Relaxed structures from a DFT study of the reaction CH2C(O)CHCCH* → CH2CCHCCH* + O* on Al/Ir-terminated IrAl(110) precovered with 11.7 Al per nm²

They can include metastable forms and reference structures, such as a clean host or a free molecule. Learned potentials proposed many of the starting structures, and made any amorphous part.

A slab (Al44Ir32), relaxed in rev-vdW-DF2 with the first 32 atoms held:
76
Lattice="10.4141 0 0 -3.4714 9.8185 0 0 0 27.5" pbc="T T F"
Ir 0.868 1.227 6
Al 3.471 1.227 6
Ir 6.075 1.227 6
Al 8.678 1.227 6
Al 0 3.682 6
Ir 2.603 3.682 6
Al 5.207 3.682 6
Ir 7.81 3.682 6
Ir -0.868 6.136 6
Al 1.736 6.136 6
Ir 4.339 6.136 6
Al 6.943 6.136 6
Al -1.736 8.591 6
Ir 0.868 8.591 6
Al 3.471 8.591 6
Ir 6.075 8.591 6
Al 0 0 8.126
Ir 2.603 0 8.126
Al 5.207 0 8.126
Ir 7.81 0 8.126
Ir -0.868 2.455 8.126
Al 1.736 2.455 8.126
Ir 4.339 2.455 8.126
Al 6.943 2.455 8.126
Al -1.736 4.909 8.126
Ir 0.868 4.909 8.126
Al 3.471 4.909 8.126
Ir 6.075 4.909 8.126
Ir -2.603 7.364 8.126
Al 0 7.364 8.126
Ir 2.603 7.364 8.126
Al 5.207 7.364 8.126
Ir 0.869 1.227 10.249
Al 3.472 1.227 10.247
Ir 6.076 1.227 10.243
Al 8.679 1.227 10.247
Al 0.001 3.682 10.247
Ir 2.604 3.682 10.243
Al 5.208 3.681 10.246
Ir 7.812 3.682 10.248
Ir -0.867 6.136 10.243
Al 1.736 6.136 10.246
Ir 4.34 6.136 10.249
Al 6.944 6.137 10.247
Al -1.735 8.591 10.247
Ir 0.869 8.591 10.249
Al 3.472 8.591 10.247
Ir 6.076 8.591 10.243
Al 0.003 0.001 12.441
Ir 2.605 -0.001 12.4
Ir 7.812 0 12.362
Ir -0.867 2.454 12.399
Al 1.736 2.453 12.441
Ir 4.341 2.454 12.362
Al 6.945 2.456 12.441
Al -1.736 4.907 12.441
Ir 0.869 4.909 12.362
Al 3.474 4.911 12.442
Ir 6.077 4.908 12.4
Ir -2.602 7.363 12.363
Al 0.002 7.365 12.441
Ir 2.605 7.364 12.4
Al 5.207 7.361 12.441
Al 1.736 9.816 12.442
Al 3.438 1.181 14.505
Al 8.713 1.274 14.504
Al -0.033 3.634 14.504
Al 5.241 3.729 14.504
Al 6.908 6.088 14.505
Al 1.769 6.185 14.504
Al 3.438 8.544 14.505
Al -1.701 8.639 14.505
Al 6.077 1.226 15.093
Al 2.605 3.682 15.09
Al -0.869 6.136 15.09
Al 6.076 8.59 15.092
